* gaseous SiH2(NEt2)2, name: bis(diethylamino)silane (BDEAS): binary-encounter-Bethe (BEB) theory on G0W0 levels//ωB97X-D3(BJ) (remark: not checked against measurements) total electron-impact ionization cross section at 10 eV 0.541 Å², total electron-impact ionization cross section at 12 eV 1.28 Å², total electron-impact ionization cross section at 15 eV 4.46 Å², total electron-impact ionization cross section at 20 eV 11.9 Å², total electron-impact ionization cross section at 30 eV 22.7 Å², total electron-impact ionization cross section at 50 eV 31.2 Å²
* gaseous Zn(OiPr), name: isopropoxozinc: binary-encounter-Bethe (BEB) theory on G0W0 levels//ωB97X-D3(BJ) (remark: not checked against measurements) total electron-impact ionization cross section at 10 eV 0.242 Å², total electron-impact ionization cross section at 12 eV 0.819 Å², total electron-impact ionization cross section at 15 eV 2.13 Å², total electron-impact ionization cross section at 20 eV 4.94 Å², total electron-impact ionization cross section at 30 eV 9.07 Å², total electron-impact ionization cross section at 50 eV 12.7 Å²
* gaseous IrF, name: iridium monofluoride: binary-encounter-Bethe (BEB) theory on G0W0 levels//ωB97X-D3(BJ) (remark: not checked against measurements) total electron-impact ionization cross section at 10 eV 0.168 Å², total electron-impact ionization cross section at 12 eV 0.856 Å², total electron-impact ionization cross section at 15 eV 1.99 Å², total electron-impact ionization cross section at 20 eV 3.83 Å², total electron-impact ionization cross section at 30 eV 6.09 Å², total electron-impact ionization cross section at 50 eV 7.85 Å²
* gaseous LaH(NHMe)2, name: hydridobis(methylamido)lanthanum: binary-encounter-Bethe (BEB) theory on G0W0 levels//ωB97X-D3(BJ) (remark: not checked against measurements) total electron-impact ionization cross section at 10 eV 1.21 Å², total electron-impact ionization cross section at 12 eV 2.82 Å², total electron-impact ionization cross section at 15 eV 5.22 Å², total electron-impact ionization cross section at 20 eV 9.28 Å², total electron-impact ionization cross section at 30 eV 14.5 Å², total electron-impact ionization cross section at 50 eV 18.6 Å²